First-principles data

Crystal & System & Theory & Remark & Hf 4f7/2 core ionization energy (relative to the vacuum level of the surface with no adsorbate, calibrated using one experimental peak) [eV] \\
\hline
HfO2 (amorphous, 6.7 surface OH per nm²) & surface Hf atom (bonded to 6 O, and to Cl of the adsorbate; 3.3 Å below the adsorbate-free surface's top heavy atom) beside intact adsorbed GaCl3, at a coverage of 0.84/nm² & HSE06 ΔSCF on r2SCAN+rVV10 geometries & its lab check passed, but had no case like this; one small patch, and a learned potential made the glass; its calibration, in a metal, may not carry over; a bond of the surface opens; less sure for a transition metal in a compound & 20.82 \\